First-principles data

Stillinger-Weber (force field) run on ZnHgS2 (Cm), +3% axial strain in the [010] direction finished: V/N = 22.6 Å³/atom
DFT-PBE run on Pt2Ni2GeSi3 (Pm), at p = 10 GPa finished: V/N = 13.6 Å³/atom
revPBE run on VTaO4 (Cmmm) finished: net spin moment = 0.33 Bohr magnetons per atom
r²SCAN+D3(BJ) run on B4 MgO, biaxially strained by +1% in the (10-10) plane finished: strain energy Es = 0.870 meV atom⁻¹, mean in-plane stress (negative in compression) = 1.520 GPa